PET-MAD-S 1.6 (machine-learned potential) predicts that cubic ScCu4Cd in F-43m (-1.2% biaxial strain in the (110) plane) has a lowest zone-centre optic mode frequency (negative when imaginary) of 117.4 cm-1.